{"formula": "TaW3S8", "sg": "Pmm2, No. 25", "xc": "GFN1-xTB (tight binding)", "electronic density of states near the Fermi level (within about 0.4 eV) [states/eV per atom]": 0.411}
{"formula": "rock-salt HfC", "sg": "Fm-3m", "case": "W substituting for Hf, 1 in 16", "xc": "TPSS", "electronic density of states near the Fermi level (within about 0.4 eV) [states/eV per atom]": 0.184}